Simulation summary

| formula | symmetry | system | theory | result |
|---|---|---|---|---|
| Cd3Zn3C2Te2 | Cmm2, #35 | +3.6% (001) biaxial strain, out-of-plane dimension fixed | PBE | mean nearest-neighbour (NN) spacing 2.377 angstrom; min. Te–1NN distance 2.918 angstrom; d_max from Te to its first coordination shell 2.965 angstrom |
| NbMoSe2Te2 | P-6m2, #187 | under biaxial strain of +1% in the (0001) plane | optB88-vdW | average volume per atom 25.4 Å^3/atom |